PW91 predicts that hexagonal Mg4As2S (space group P-6m2) (ordered P-6m2 structure with 50% unlike-atom pairs) has an E_f of -0.6 eV/atom.
r2SCAN meta-GGA predicts that orthorhombic V3RuO8 (space group Pmmm) (remark: doubtful: it includes the strain energy of another functional's geometry) has an E_f of -2.2 eV/atom.
LAK gives tetragonal ZnBaNF (space group P4/nmm) an E_f of -1.7 eV/atom.
PBE+D3(BJ) predicts that trigonal Ge5S8Se2 (space group P-3m1) has an E_f of -0.3 eV/atom.
r2SCAN meta-GGA predicts that PbSi (space group Fm-3m) (remark: doubtful: it includes the strain energy of another functional's geometry) has an E_f of 0.6 eV/atom.
rSCAN predicts that antiperovskite TlTi3C has an E_f of -0.6 eV/atom.
SevenNet-l3i5 (machine-learned potential) predicts that tetragonal GaLaO3 (space group I4/mcm) has an E_f of -2.7 eV/atom.
DFT-LDA predicts that SnSi5C6 (space group P3m1) has an E_f of 0.0 eV/atom.
PBE+D3(BJ) predicts that 4H-SiC (starting from P63mc structure 1) (remark: doubtful: it includes the strain energy of another functional's geometry) has an E_f of -0.3 eV/atom. Experimentally, it has a formation enthalpy of -66.6 kJ/mol (4H).
PW91 gives monoclinic V4ZrHfN6 (space group C2/m) an E_f of -1.4 eV/atom.
PBE+D3 predicts that cubic Si5C3 (space group P-43m) has an E_f of 0.1 eV/atom.
rVV10 gives cubic GaAl2K (space group F-43m) an E_f of 0.2 eV/atom.
r²SCAN+SOC gives rhombohedral Ga7AsSb6 (space group R3m) (remark: doubtful: it includes the strain energy of another functional's geometry) an E_f of -0.2 eV/atom.
PET-OMat-S (machine-learned potential) gives Pt4CoAl3 (space group P3m1) an E_f of -0.6 eV/atom.
PET-OMAD-S (machine-learned potential) predicts that rhombohedral TaYS2 (space group R-3m) has an E_f of -1.2 eV/atom.
SevenNet-l3i5 (machine-learned potential) predicts that Pb3ZrTi2O9 (space group P4/mmm) has an E_f of -2.3 eV/atom.
DFT-LDA gives hexagonal ZrN (space group P6_3/mmc) (remark: doubtful: it includes the strain energy of another functional's geometry) an E_f of -2.1 eV/atom. Measurements on ZrN (fcc metal lattice, Fm-3m) find a formation enthalpy of -365.3 kJ/mol (298 K).
DFT-LDA predicts that trigonal Zn3Cd2MgO6 (space group P3m1) (remark: doubtful: it includes the strain energy of another functional's geometry) has an E_f of -1.7 eV/atom.
PET-OMAD-S (machine-learned potential) gives orthorhombic GeSe (space group Ibam) (remark: doubtful: it includes the strain energy of another functional's geometry) an E_f of -0.1 eV/atom. Experiment gives GeSe (Pnma) a formation enthalpy of -50.3 kJ/mol (298.15 K, fluorine combustion calorimetry).
PET-OMat-S (machine-learned potential) gives orthorhombic InNaSTe (space group I2_12_12_1) (remark: doubtful: it relaxed to a cell whose proportions differ from the given one's by over 8%) an E_f of -0.7 eV/atom.
SevenNet-l3i5 (machine-learned potential) gives trigonal Zn2MgS2Se (space group P3m1) an E_f of -1.0 eV/atom.
r²SCAN+rVV10 predicts that monoclinic Sn2Ge2SeTe3 (space group Pm) has an E_f of -0.2 eV/atom.
PET-OMat-S (machine-learned potential) predicts that Bi2SbSe3 (space group P-3m1) has an E_f of -0.1 eV/atom.
PBE+U predicts that Ba3Ir2NiO9 (space group P63/mmc) has an E_f of -2.1 eV/atom.
DFT (PBEsol) predicts that orthorhombic Cd4Zn2SeTe5 (space group Pmm2) has an E_f of -0.4 eV/atom.
DFT (PBEsol) predicts that CdBeF4 (space group Cmmm) has an E_f of -2.5 eV/atom.
DFT (PBE) gives WMoTe4 (space group Pm) (remark: doubtful: it includes the strain energy of another functional's geometry) an E_f of -0.2 eV/atom.
rev-vdW-DF2 gives monoclinic Zr4Si3Ge (space group P2/m) an E_f of -0.6 eV/atom.
SevenNet-l3i5+D3(BJ) (machine-learned potential) gives hexagonal LiNaS2 (space group P6_3/mmc) an E_f of -1.0 eV/atom.
PBE+U predicts that Li3MnB3O7 (space group P-1) has an E_f of -2.6 eV/atom.
LAK gives 4H-SnS2 (remark: doubtful: it includes the strain energy of another functional's geometry) an E_f of -0.5 eV/atom. In experiments on SnS2 (P-3m1), the formation enthalpy is -40 kcal/mol (298 K).
PET-OMAD-S (machine-learned potential) predicts that trigonal ZnPbSeTe (space group P3m1) has an E_f of -0.3 eV/atom.